Calculated properties

1. indium gallium oxide (amorphous, 1 In per 2 Ga), 13 O atoms (those within 4 Å of the defect) at an O vacancy (charge +2; the missing O was bonded to 2 Ga; nearest metals Ga at 2.2 Å, Ga at 2.7 Å, Ga at 2.9 Å, In at 3.4 Å and In at 3.5 Å): DFT (r2SCAN) (remark: not checked against measurements; a learned potential made the glass; without the cell's charged background, about 0.2 eV higher per unit of positive charge) mean initial-state chemical shift in O 1s binding energy with respect to the same sites in the defect-free host 0.23 eV
2. the aqueous cleavage of the Si-Si bond of Si(OH)3-SiH2OH (a cluster model of silicon) by F⁻, 3 further explicit waters, etchant at 1 mol/L, associative path: DLPNO-CCSD(T)/CBS//B3LYP-D4 plus ωB97M-V/SMD solvation (remark: this method missed its lab check) relative free energy ΔG of the adduct IM1 at 25 °C (separated reactants taken as zero) 23.0 kJ mol⁻¹, G(TS3, H transfer) − G(isolated reactants) at 25 °C 37.5 kJ mol⁻¹